## Ni3Sn2Bi2 (No. 8), biaxially strained by -3% in the (010) plane
DFT-LDA results
strain energy Es: 17.55 meV/atom
mean in-plane normal stress in the tension-positive convention: -5.411 GPa

## α-quartz germania (No. 154), biaxially strained by -1.2% in the (0001) plane
GGA-PBE results
strain energy Es: 1.233 meV/atom
mean in-plane normal stress in the tension-positive convention: -0.848 GPa

## W3MoS3Se5 (No. 156), under uniaxial strain of -3% in the [11-20] direction, other dimensions fixed
GFN1-xTB (tight binding) results
strain energy Es: 9.973 meV/atom
uniaxial stress (+ tensile, − compressive): -6.102 GPa

## Mo2S3Se (No. 25), +3.6% (010) biaxial strain, out-of-plane dimension fixed
PBE+D3(BJ) results
strain energy Es: 35.23 meV/atom
mean in-plane normal stress in the tension-positive convention: 8.392 GPa

## NbWRu2O8 (P2/m), +1.6% biaxial strain in the (100) plane, other dimensions held
PET-OMat-S (machine-learned potential) results
remark: doubtful: it relaxed to a cell whose proportions differ from the given one's by over 8%
strain energy Es: 8.988 meV/atom
mean in-plane normal stress in the tension-positive convention: 7.613 GPa

## BaPbZr2O6 (Pmm2), -1.5% uniaxial strain along [001]
vdW-DF results
strain energy Es: 1.977 meV/atom
uniaxial stress (+ tensile, − compressive): -2.681 GPa

## InGa5As6 (No. 156), under uniaxial strain of -1% in the [0001] direction
GGA-PBEsol results
strain energy Es: 0.852 meV/atom
uniaxial stress (+ tensile, − compressive): -1.222 GPa

## K2NiF4-type dicalcium silicate, biaxially strained by +2% in the (110) plane
r²SCAN results
strain energy Es: 9.729 meV/atom
mean in-plane normal stress in the tension-positive convention: 7.414 GPa

## zinc-blende SiGe (No. 216), biaxially strained by +2.4% in the (110) plane
DFT-LDA results
strain energy Es: 14.19 meV/atom
mean in-plane normal stress in the tension-positive convention: 4.454 GPa

## Pd2Ni2GeSi3 (Pm), +1% biaxial strain in the (001) plane, other dimensions held
SevenNet-l3i5 (machine-learned potential) results
strain energy Es: 2.773 meV/atom
mean in-plane normal stress in the tension-positive convention: 3.110 GPa

## Ba2ZrTiO6 (No. 123), -2.25% (001) biaxial strain, out-of-plane dimension fixed
rigid-ion Morse (force field) results
strain energy Es: 19.34 meV/atom
mean in-plane normal stress in the tension-positive convention: -10.69 GPa

## barium yttrium tantalate (No. 123), under uniaxial strain of -2% in the [110] direction
CHGNet 0.3.0 (machine-learned potential) results
strain energy Es: 4.233 meV/atom
uniaxial stress (+ tensile, − compressive): -4.408 GPa

## GaAlP2 (No. 156), under uniaxial strain of +1.5% in the [11-20] direction, other dimensions fixed
GFN1-xTB (tight binding) results
strain energy Es: 1.828 meV/atom
uniaxial stress (+ tensile, − compressive): 1.768 GPa

## SnGeO4 (No. 31), biaxially strained by -2.4% in the (001) plane
PET-OMat-S (machine-learned potential) results
strain energy Es: 12.50 meV/atom
mean in-plane normal stress in the tension-positive convention: -7.527 GPa

## Hf5NbN6 (No. 12), +1.5% (001) biaxial strain, out-of-plane dimension fixed
PET-OMat-S (machine-learned potential) results
strain energy Es: 9.483 meV/atom
mean in-plane normal stress in the tension-positive convention: 8.432 GPa

## GeSiN2O (No. 8), under uniaxial strain of -1.5% in the [010] direction
GGA-PBE results
strain energy Es: 2.051 meV/atom
uniaxial stress (+ tensile, − compressive): -3.024 GPa

## tetragonal NbRu, under uniaxial strain of -2.4% in the [110] direction
GGA-PBE results
remark: doubtful
strain energy Es: 4.843 meV/atom

## Al4P2AsSb (No. 25), under uniaxial strain of -1% in the [010] direction
SevenNet-l3i5 (machine-learned potential) results
strain energy Es: 0.649 meV/atom
uniaxial stress (+ tensile, − compressive): -0.874 GPa

## NbW2Mo (Cmm2), -3% biaxial strain in the (010) plane, other dimensions held
PET-MAD-S 1.6 (machine-learned potential) results
strain energy Es: 42.13 meV/atom
mean in-plane normal stress in the tension-positive convention: -14.58 GPa

## Mn2FeO3 (No. 10), -2.25% (001) biaxial strain, out-of-plane dimension fixed
MACE-MPA-0 (machine-learned potential) results
strain energy Es: 14.37 meV/atom
mean in-plane normal stress in the tension-positive convention: -9.164 GPa

## NbWMo2Ge8 (No. 47), under uniaxial strain of -1% in the [100] direction
MACE-MPA-0 (machine-learned potential) results
strain energy Es: 1.142 meV/atom
uniaxial stress (+ tensile, − compressive): -2.328 GPa

## NaRb3H4 (No. 47), under uniaxial strain of -1% in the [010] direction
CHGNet 0.3.0 (machine-learned potential) results
strain energy Es: 0.259 meV/atom
uniaxial stress (+ tensile, − compressive): -0.362 GPa

## Sn2Ge3Te5 (No. 12), [100], [010] shear strain component = +1.2%
GGA-PBE results
strain energy Es: 0.739 meV/atom
shear component of the stress tensor: 0.697 GPa

## PtPdS4, sheet, -1.5% biaxial strain in its plane
PET-MAD-S 1.6 (machine-learned potential) results
strain energy Es: 4.203 meV/atom
average in-plane stress (tensile positive): -1.296 N/m